First-principles data

According to DFT-r2SCAN, Li4MnCo3O8 in R-3m (remark: doubtful) has a density of states within about 0.4 eV of the Fermi level of 0.322 states/eV per atom and a spin polarisation near the Fermi level of -38.08 %.
At the WC level, PtSTe in P21/m shows a density of states within about 0.4 eV of the Fermi level of 0.299 states/eV per atom.